- Pt12Zn3Ge (space group P4/mmm): DFT (r2SCAN) electrons per atom (filled shells, Ge 4p) 2.6, band centre from the Fermi level (filled shells, Ge 4p) -5.36 eV
- Sr2MgCrN4 (space group Pmmn): DFT (r2SCAN) distance to the next valence band 0.17 eV
- La4Co4Ga (space group C2/m): DFT (r2SCAN) shear modulus 14.1 GPa, Young's modulus 39.0 GPa, Poisson ratio 0.38, density 7.18 g/cm³, hydrostatic bulk modulus 50.6 GPa, universal anisotropy index 1.3
- Y2ScSe4 (space group Imma): r²SCAN+rVV10 mean Bader charge (Y) 1.86 e, mean Bader charge (Sc) 1.72 e, mean Bader charge (Se) -1.36 e
- LaAl3Ge2 (space group P63/mmc): DFT (r2SCAN) mean Bader charge (La) 1.39 e, mean Bader charge (Al) 0.75 e, mean Bader charge (Ge) -1.81 e
- VPt4Zn3 (space group P4/mmm): DFT (r2SCAN) calculated band gap with spin-orbit coupling 0.00 eV
- Zr5Sn4 (space group P63/mcm): DFT (r2SCAN) (remark: metallic, and in good metals electrons carry most of the heat) bulk over shear modulus 1.62, longitudinal sound speed 5.12 km/s, transverse sound speed 2.98 km/s, mean sound speed 3.31 km/s, Debye temperature 350 K, minimum lattice thermal conductivity 0.78 W/(m K)
- La2PdSe3 (space group Pnma): r²SCAN+rVV10 calculated band gap 0.46 eV
- AlTa3(PO4)6 (space group R3): DFT (r2SCAN) electron mass (in the ab plane) 6.6 m_e, electron mass (along c) 5.8 m_e
- RbKBeI4 (space group P21/m): r²SCAN+rVV10 electrons per atom (filled shells, Rb 4p) 6.0, band centre from the valence band top (filled shells, Rb 4p) -10.02 eV, electrons per atom (filled shells, K 3p) 6.0, band centre from the valence band top (filled shells, K 3p) -12.76 eV, electrons per atom (filled shells, I 5p) 5.4, band centre from the valence band top (filled shells, I 5p) -1.20 eV
- WRu3 (space group Pm-3m): DFT (r2SCAN) volume 14.1 Å³/atom
- CuAgZn6 (space group P4/mmm): DFT (r2SCAN) mean Bader basin volume (Cu) 13.1 Å³, mean Bader basin volume (Ag) 17.7 Å³, mean Bader basin volume (Zn) 13.5 Å³
- BaZnNpO5 (space group C2/c): DFT (r2SCAN) magnetic moment 0.00 μB/atom
- NiP2O7 (space group P-1): r²SCAN+U bulk modulus 47 GPa
- BaLaSe2 (space group R-3m): r²SCAN+rVV10 mean Bader basin volume (Ba) 28.1 Å³, mean Bader basin volume (La) 23.8 Å³, mean Bader basin volume (Se) 36.9 Å³
- La3ZrSb5 (space group P63/mcm): r²SCAN+rVV10 bulk modulus 66 GPa